Calculated properties

We ran r2SCAN meta-GGA on cubic Cs7 Li1 Si8 [#205] and found that its magnetic moment per atom is 0.00 μ_B/atom.
We ran r2SCAN meta-GGA on rhombohedral Fe1 H7 La1 [#160] and found that its magnetic moment per atom is 0.00 μ_B/atom.
We ran r2SCAN meta-GGA on trigonal H3 La2 Se1 [#164] and found that its magnetic moment per atom is 0.00 μ_B/atom.
When cubic Ba2 Ni1 O6 Te1 [#225] is calculated with r2SCAN+U, the magnetic moment per atom is 0.00 μ_B/atom.
When tetragonal F5 K1 Mo2 N2 [#139] is calculated with r2SCAN+rVV10, the magnetic moment per atom is 0.00 μ_B/atom.
When orthorhombic Ag4 La3 Sn4 [#71] is calculated with r2SCAN meta-GGA, the magnetic moment per atom is 0.00 μ_B/atom.
We ran r2SCAN+U on orthorhombic As1 Fe2 O6 [#31] and found that its magnetic moment per atom is 0.00 μ_B/atom.
We ran r2SCAN meta-GGA on tetragonal Au2 Si2 Th1 [#139] and found that its magnetic moment per atom is 0.00 μ_B/atom.
We ran r2SCAN+rVV10 on tetragonal Cd1 Cu2 Te4 Ti1 [#111] and found that its magnetic moment per atom is 0.00 μ_B/atom.
When hexagonal Bi1 Ni3 [#194] is calculated with r2SCAN meta-GGA, the magnetic moment per atom is 0.33 μ_B/atom.
We ran GGA-PBE on Cs4CoO4 [I-4] and found that its magnetic moment per atom is 0.00 μ_B/atom.
When Cu3O4 [Pm-3n] is calculated with r2SCAN meta-GGA, the magnetic moment per atom is 0.00 μ_B/atom.
When RbBaTaS4 [Pnma] is calculated with HSEsol, the magnetic moment per atom is 0.00 μ_B/atom.
We ran r2SCAN meta-GGA on orthorhombic As1 Be2 Ca1 P1 [#62] and found that its magnetic moment per atom is 0.00 μ_B/atom.
When orthorhombic Au1 K3 O2 [#72] is calculated with r2SCAN+rVV10, the magnetic moment per atom is 0.00 μ_B/atom.
When trigonal Ca1 Ir1 Mn1 O6 [#163] is calculated with r2SCAN meta-GGA, the magnetic moment per atom is 0.00 μ_B/atom.